Calculations on Si replacing Ge (SiGe) (7-fold site) in Y2PtAl6Ge4 [R-3m] (1/16 substitution) with BEEF-vdW (remark: doubtful: it includes the strain energy of another functional's geometry) yield a ΔE_sub of 0.1 eV.
Calculations on P replacing Sb (PSb) (site 1 of 3) in Ca2TiPd3Sb4 [C222] (1/12 substitution) with PET-OMat-S (machine-learned potential) yield a ΔE_sub of 0.1 eV.